Simulation summary

LaOSe (space group Cmce) by hybrid DFT (HSE06) => net moment 0.00 μB per atom